Simulation summary

Crystal	System	Theory	Remark	Result
Be on Ti's site in amorphous Ti42C17N41	mean over sites	PBEsol on r2SCAN geometries	not checked against measurements; a learned potential made the glass; sites were chosen for an easy hop of the host's atom	migration barrier into a neighboring Ti vacancy 0.78 eV
Cu substituted at the Ti position in non-crystalline Ti₄₇N₃₃O₂₀	mean over sites	DFT (r2SCAN)	not checked against measurements; a learned potential made the glass; only 1 site gave a value; sites were chosen for an easy hop of the host's atom	migration barrier into a neighboring Ti vacancy 0.37 eV; activation energy of the vacancy hop relative to that of Ti itself (difference in barriers minus vacancy binding) -0.50 eV